Computed values

[r²SCAN] Al2PtFe [Fm-3m]: maximum integrated spin magnetization within an atomic sphere = 1.76 μB
[r2SCAN+rVV10] Na2PHS4 [Pmn21]: me*[001] = 0.50 m_0, b-axis electron effective mass = 0.93 m_0, effective mass of electrons along the crystallographic a axis = 1.8 m_0
[r2SCAN+rVV10] ScKFr2I6 [Fm-3m]: Vzz at the Fr nucleus = 0.00 ×10²¹ V/m², Vzz at the K nucleus = 0.00 ×10²¹ V/m², Vzz at the Sc nucleus = 0.00 ×10²¹ V/m², Vzz at the I nucleus = 17.3 ×10²¹ V/m², (Vxx − Vyy)/Vzz at the I site = 0.00, unsigned quadrupole coupling constant (QCC) of I = 288 MHz
[r2SCAN shifted to the HSE06 gap] Li3Sc3ZrS8 [R-3m]: calculated absorption onset relative to the band gap = 0.30 eV, direct absorption onset at α = 10 μm⁻¹ = 3.24 eV, absorption coefficient at 589 nm from direct transitions = 0.00 per μm, limiting efficiency of a 0.5-micrometre-thick solar cell based on the direct absorption spectrum = 11.6 %
[r²SCAN] Pd4GeSi3 [Pm]: optical reflectivity R at 450 nm = 53 %, optical reflectivity R at 550 nm = 50 %, optical reflectivity R at 633 nm = 49 %, optical reflectivity R at 650 nm = 49 %
[r2SCAN+rVV10] arsenic(III) oxychloride [P21/c]: enthalpy of formation = -1.13 eV atom⁻¹
[r²SCAN] V4GeAsN2 [P-6m2]: μ0M = 0.047 T, spin polarisation P(EF) = -26 %
[r²SCAN] IrRuNiNb [Pmmm]: average volume per atom = 13.8 Å^3/atom
[r²SCAN] AlLiGe [F-43m]: average Bader volume of Li = 3.5 Å^3, average Bader volume of Al = 10.4 Å^3, average Bader volume of Ge = 39.3 Å^3
[r2SCAN+rVV10] C3H6LiO7P [P-1]: stiffness coefficient c11 = 34.9 GPa, stiffness coefficient c12 = 19.0 GPa, stiffness coefficient c13 = 13.1 GPa, stiffness coefficient c22 = 60.8 GPa, stiffness coefficient c23 = 11.2 GPa, stiffness coefficient c33 = 19.6 GPa
[r2SCAN+rVV10] Ca2GaSbSe5 [Cmc21]: unsigned quadrupole coupling constant (QCC) of Sb = 96.6 MHz, highest pure quadrupole resonance frequency of antimony = 28.6 MHz
[r2SCAN+U] Pb2Cu7As6O24 [P-1]: closest As–O contact distance = 1.67 Å, closest Cu–O contact distance = 1.92 Å, closest Pb–O contact distance = 2.48 Å